compound  symmetry  method  result
Fe2GeI8  C2/m  DFT-HSE06  calculated smallest direct gap 1.72 eV; calculated fundamental gap including spin–orbit effects 1.66 eV
C8H8N2O2  #2  r2SCAN+rVV10  electron effective mass along an axis tilted 18 degrees from [011] 3.3 mₑ; electron effective mass along an axis tilted 16 degrees from [1−10] 8.3 mₑ; electron effective mass along an axis tilted 25 degrees from [110] 35 mₑ